CCSD(T)//ωB97X-D3(BJ) run on the gas-phase dissociation AsH(OiPr)2 → As(OiPr)2 + H (remark: not checked against measurements) finished: bond dissociation energy at 0 K = 2.93 eV
B2GP-PLYP-D3(BJ)//ωB97X-D3(BJ) run on gas-phase dissociation P(SiMe3)Cl2 → P(SiMe3)Cl + Cl (remark: not checked against measurements) finished: bond dissociation energy at 0 K = 3.31 eV